ZnIn2Cl4 (P21) by r2SCAN+rVV10 → distance between the nearest zinc and chlorine atoms 2.24 Å, distance between the nearest indium and chlorine atoms 2.99 Å
Gd2 Mn1 O7 Sb1 (Imma) by r2SCAN+U shifted to the HSE06 gap → refractive index n (λ → ∞) 2.06, ε_∞ 4.26, n at 589 nm 2.14, long-wavelength refractive-index anisotropy 0.128, birefringence (λ = 589 nm) 0.135, direct absorption onset at α = 1 μm⁻¹ 2.42 eV
S2 Sn3 Te1 (Immm), tin-119 Mössbauer spectra by r2SCAN+rVV10 → mean isomer shift δ with respect to CaSnO3 or SnO2 3.68 mm/s
Pd1 Sr1 Tl2 (Cmcm) by r²SCAN → electronic DOS at the Fermi energy 0.53 per eV per atom
Cr1 Cs1 O2 P2 Se5 (P1) by r2SCAN+rVV10 → energy separation to the next valence band of the same spin 0.08 eV
Cl6 Fr1 Ta1 (C2/c) by r2SCAN+rVV10 shifted to the HSE06 gap → refractive index n (λ → ∞) 1.93, ε_∞ 3.72, n at 589 nm 2.00, long-wavelength refractive-index anisotropy 0.011, birefringence (λ = 589 nm) 0.014, V_d 17
Ge4 La2 Pt1 Zn3 (P-4m2) by r²SCAN → interband ε_2 at 0.5 eV 58, interband ε_2 at 0.75 eV 40, interband ε_2 at 1 eV 34, interband ε_2 at 1.25 eV 36, interband ε_2 at 1.5 eV 31, interband ε_2 at 2 eV 24
Co1 Pt1 (Pmma) by r²SCAN → interband ε_2 at 0.5 eV 38, interband ε_2 at 0.75 eV 30, interband ε_2 at 1 eV 33, interband ε_2 at 1.25 eV 40, interband ε_2 at 1.5 eV 39, interband ε_2 at 2 eV 31
Cu2 Pd1 Pt1 (Fm-3m) by r²SCAN → average Pd Bader charge -0.15 e, average Pt Bader charge -0.54 e, average Cu Bader charge 0.35 e
C2H4NaO6P (P2/c) by r2SCAN+rVV10 shifted to the HSE06 gap → refractive index (589 nm, 8° from c) 1.49, n_b(589 nm) 1.56, n (λ = 589 nm, E nearly ⊥ bc) 1.57
Cu2 Rh1 Sc4 Zn1 (R-3m) by r²SCAN → modulus of elasticity in shear 45.0 GPa, Young's modulus E 118 GPa, negative ratio of transverse to axial strain 0.31, mass per unit volume 5.72 g/cm^3, B 102 GPa, Ranganathan–Ostoja-Starzewski anisotropy index 0.28
Co1 Fe1 Sc4 (P4/mmm) by r²SCAN → average Sc Bader charge 1.15 e, average Fe Bader charge -2.25 e, average Co Bader charge -2.35 e
Nb4 Ni1 Se8 (P63/mmc) by r²SCAN → Ni 3d electron count per atom (filled states) 8.6, occupied Ni 3d band center relative to the Fermi level -2.73 eV, Nb 4d electron count per atom (filled states) 4.2, occupied Nb 4d band center relative to the Fermi level -2.71 eV, Se 4p electron count per atom (filled states) 4.4, occupied Se 4p band center relative to the Fermi level -3.43 eV
Co2 Fe1 Ti1 (P4/mmm) by r²SCAN → V_zz at the Co nucleus -1.89 ×10²¹ V/m², cobalt electric field gradient (EFG) asymmetry parameter 0.06, size of the Co NMR quadrupolar coupling C_Q 19.2 MHz, Co NQR frequency ν_NQR (highest line) 4.11 MHz
Y4Ni6Al23 (C2/m) by r²SCAN → C46 8.2 GPa
La3 P2 Se1 (P-3m1) by r2SCAN+rVV10 → distance between the nearest lanthanum and phosphorus atoms 2.94 Å, distance between the nearest lanthanum and selenium atoms 3.12 Å
Li1 Rb2 Sb2 Ti1 (Ibam) by r2SCAN+rVV10 → m*_h,∥c 9.1 m0, hole eff. mass (b direction) 14 m0
Ag5Au12Ga2 (C2/m) by r²SCAN → Ag 4d PDOS at E_F (states/eV/Ag atom) 0.037, Au 5d PDOS at E_F (states/eV/Au atom) 0.075, Ga 4s PDOS at E_F (states/eV/Ga atom) 0.096, Ga 4p PDOS at E_F (states/eV/Ga atom) 0.33
Os1 Sb1 Ta1 (F-43m) by r²SCAN → m*_DOS (electrons) 0.68 m0, conduction band effective density of states N_c at 300 K 1.4e+19 cm⁻³, spacing of the two lowest CBs 1.56 eV, m_h* 0.58 m0, effective hole mass for density of states calculations 2.3 m0, valence-band effective DOS at 300 K 9e+19 cm⁻³
ZrMnFe (Imma) by r²SCAN → unscreened intraband plasma energy 3.31 eV, minimum unscreened plasma energy over polarizations 3.17 eV, lowest plasmon energy 9.47 eV, opaque-surface solar absorptance α_sol 41 %, daylight transmission at 10 nm thickness 17 %, energy width ΔE of the hyperbolic window 0.00 eV
La2Se2S (Ibam) by r2SCAN+rVV10 → V_zz at the La nucleus -10.3 ×10²¹ V/m², lanthanum electric field gradient (EFG) asymmetry parameter 0.36, size of the La NMR quadrupolar coupling C_Q 51.1 MHz, La NQR frequency ν_NQR (highest line) 10.8 MHz, V_zz at the Se nucleus -5.34 ×10²¹ V/m², selenium electric field gradient (EFG) asymmetry parameter 0.86
Cs1 Lu1 Rb2 Te3 (C2/m) by r2SCAN+rVV10 → convex hull distance ΔE_hull 66 meV per atom, cohesive energy per atom 3.44 eV atom⁻¹, mass per unit volume 4.21 g/cm^3, DFT+SOC formation energy -1.358 eV atom⁻¹
Al2 Br8 Cu1 (C2/m) by HSE → calculated band gap E_g 2.09 eV
Ga1 Pd3 Pt1 (Pnma) by r²SCAN → worst-axis ρ_0λ 17.9 ×10⁻¹⁶ Ω m²